Calculated properties

r2SCAN+SOC gives a neutral Sr vacancy in SrIr2B2 in Fddd (30-atom cell, from the pure elements) (remark: doubtful: it includes the strain energy of another functional's geometry) an E_f of 3.56 eV.

mBEEF gives the (010) surface of PtNi3 in C2/m (7.8 Å film) a density of electronic states g(E) within roughly 0.2 eV on either side of the Fermi level of 0.641 states/eV per atom, a DOS spin polarization near EF of -50.43 % and a largest local magnetic moment (spin contribution) of 1.066 μB.